Fe2CoSn (space group F-43m); MS1; calculated electronic band gap: 0.00 eV
CrSn2O6 (space group P42/mnm); HSE06; calculated electronic band gap: 2.13 eV
C4H7I2NS2 (space group Cc), +2.4% uniaxial strain along [010], other dimensions held; r²SCAN-L; calculated electronic band gap: 2.27 eV
PbZn2SSe2 (space group P3m1); HSE06 (remark: doubtful: so small a gap may close between the k-points); calculated electronic band gap: 0.09 eV
δ-Gd6UO12; PBEsol; calculated electronic band gap: 1.46 eV
Mn2Au4Ag3 (space group C2/m); HSE06; calculated electronic band gap: 0.00 eV
NaAlAs (space group C2/m); r²SCAN+D3(BJ); calculated electronic band gap: 0.16 eV
LaNiGaSi (space group Cmcm); HSE06; calculated electronic band gap: 0.00 eV